Relaxed structures from a DFT study of the gas-phase abstraction Si(OCH3)4 + Cl → Si(OCH2)(OCH3)3 + HCl

They can include metastable forms and fragments. Learned potentials proposed many of the starting structures.

The reactants' complex (4 C, 1 Cl, 12 H, 4 O and 1 Si atoms, doublet), relaxed in ωB97X-D3(BJ):
22
pbc="F F F"
C 0.669 -2.462 0.69
H 1.533 -2.933 1.182
H -0.259 -2.899 1.09
H 0.715 -2.661 -0.392
O 0.713 -1.066 0.959
Si 0.117 0.104 0.011
O 0.402 -0.28 -1.537
C -0.243 0.349 -2.637
H -0.133 1.445 -2.591
H 0.228 -0.016 -3.562
H -1.314 0.095 -2.654
O -1.513 0.345 0.168
C -2.099 0.731 1.409
H -1.675 1.695 1.731
H -3.182 0.834 1.256
H -1.912 -0.029 2.184
O 0.77 1.513 0.494
C 2.17 1.687 0.656
H 2.702 1.536 -0.299
H 2.571 0.983 1.402
H 2.351 2.717 1
Cl -2.611 -1.688 -0.562
